Crystal & Space group & Case & Method & Result \\
\hline
ScZr2N2 & Immm & (001) surface & r2SCAN & E$_{vac}$ − E$_{F}$ 2.68 eV \\
Bi$_{16}$FeSn$_{15}$O$_{56}$ & P$\bar{1}$, #2 & - & r2SCAN & total magnetic moment per atom 0.02 Bohr magnetons per atom \\
BaCu$_{8}$Mg$_{2}$V$_{6}$O$_{26}$ & Pm, #6 & - & r2SCAN+U & atomic volume 12.3 A^3/atom \\
MoN$_{2}$ (molybdenum dinitride) & P$\bar{6}$m2, #187 & nitrogen-site polonium & r2SCAN, against HSE06's band edges & donor ionization energy 0.15 eV; deepest defect level measured from the nearest band edge 0.15 eV \\
Y$_{4}$InTe$_{3}$ & Cmmm, #65 & - & r2SCAN+rVV10 & atomic volume 29.4 A^3/atom \\
LaWBO$_{6}$ & P2$_{1}$, #4 & (102)-oriented surface & r2SCAN & surface energy γ 0.82 J/m² \\
SiAs2Te4 & R-3m & - & HSE06 & calculated bandgap 0.00 eV \\
VMoO$_{2}$ & R$\bar{3}$m, #166 & - & r2SCAN & calculated bandgap 0.00 eV \\
Hf$_{2}$Sb$_{3}$Te & Pnnm, #58 & - & r2SCAN & total magnetic moment per atom 0.00 Bohr magnetons per atom \\
Fe3SnSi & R-3m & - & r2SCAN & compression modulus 123 GPa \\
ordered BeSn$_{0.125}$Ge$_{0.875}$As$_{0.5}$P$_{1.5}$ & P1, #1 & - & r2SCANh & ΔE$_{f}$ -0.31 eV atom⁻¹ \\
Y$_{2}$OS$_{2}$ & P2$_{1}$/c, #14 & - & r2SCAN & static relative permittivity ε$_{r}$ screening a point charge 16.6 \\